First-principles data

crystal, system, method, remark, ⁷¹Ga QCC (C_Q) [MHz], EFG asymmetry parameter η
low-density a-InGaZnO4 (ρ = 5.53 g/cm³), "Ga atom (bonded to 4 O; 2.79 Å from the defect) at interstitial H (charge -1; as H on metal; nearest metals Zn at 1.8 Å, In at 1.9 Å, Zn at 2.5 Å, Ga at 2.8 Å and In at 3.1 Å)", r²SCAN, such values missed their lab check; a learned potential made the glass; usually not the lowest form at this charge, -14.5, 0.27